First-principles data

According to one-shot HSE06 on r²SCAN+rVV10 orbitals and geometries, a free-standing (100) film of 6 cation layers cut from non-polar orthorhombic (Pbcn) HfO2 (indexed on a 4.9 × 5.7 × 5.2 Å cell, in-plane lattice relaxed, with areas as cut, bare) (remark: not checked against measurements; the k-mesh can miss a band edge) has an EA (bulk band edge, mean of both faces) of 2.48 eV.